Within DFT-PBEsol, a N-on-O substitution (3-fold site) in TbC3O6H3 (No. 160) (16.7% N substitution) is found to have a D(E) averaged from about 0.4 eV below to about 0.4 eV above EF of 0.612 states/eV per atom, a spin polarisation of the electronic states near the Fermi level of -85.47 %, a M_tot per cell of 6.587 Bohr magnetons and a largest single-site spin moment (m_max) of 6.084 Bohr magnetons.

A neutral vacancy on the Si sublattice in La2Cu3Si (No. 194) (36 atoms/cell) was studied in DFT-PBEsol, where its D(E) averaged from about 0.4 eV below to about 0.4 eV above EF equals 0.488 states/eV per atom.

A Rh-on-Co substitution (site 2 of 3) in La2Co5B4 (No. 69) (1 out of 15) was studied in TM, where its D(E) averaged from about 0.4 eV below to about 0.4 eV above EF equals 0.461 states/eV per atom.

Within r2SCAN+SOC, an Ag-on-Au substitution in Mg4AuZn3 (No. 166) (1 out of 4) is found to have a D(E) averaged from about 0.4 eV below to about 0.4 eV above EF of 0.283 states/eV per atom.

A neutral vacancy on the Ti sublattice in Ti2Nb3CN4 (No. 187) (40 atoms/cell) was studied in DFT-PBEsol, where its D(E) averaged from about 0.4 eV below to about 0.4 eV above EF equals 0.356 states/eV per atom.

Within optB88-vdW, BaAuAl2Ge (No. 107) is found to have a D(E) averaged from about 0.4 eV below to about 0.4 eV above EF of 0.321 states/eV per atom.

CeMnSi (No. 129) was studied in TM, where its D(E) averaged from about 0.4 eV below to about 0.4 eV above EF equals 1.791 states/eV per atom.

Y substituting for Ba in Ba4Ca5 (I4/mmm) (1 in 12) was studied in DFT-r2SCAN, where its D(E) averaged from about 0.4 eV below to about 0.4 eV above EF equals 1.474 states/eV per atom.

Within MS2, BaSi2 (No. 191) is found to have a D(E) averaged from about 0.4 eV below to about 0.4 eV above EF of 0.479 states/eV per atom.

Neutral H in an interstitial position in TaWIr6 (No. 187) (24 atoms/cell) was studied in DFT-PBEsol, where its D(E) averaged from about 0.4 eV below to about 0.4 eV above EF equals 0.448 states/eV per atom.

Within optPBE-vdW, Zr5N5O2 (No. 12) is found to have a D(E) averaged from about 0.4 eV below to about 0.4 eV above EF of 0.127 states/eV per atom.

A neutral Ti-on-Nb antisite in Y2TiNbSi2 (No. 115) (24 atoms/cell) was studied in DFT-PBEsol, where its D(E) averaged from about 0.4 eV below to about 0.4 eV above EF equals 0.934 states/eV per atom, its spin polarisation of the electronic states near the Fermi level equals 1.87 %, its M_tot per cell equals 0.904 Bohr magnetons and its largest single-site spin moment (m_max) equals 0.079 Bohr magnetons.